DFT results

crystal  symmetry  case  functional  theoretical energy band gap [eV]
WMo₃SSe₇  P3m1, trigonal  pressure: 4.5 GPa  evGW0@r2SCAN  0.81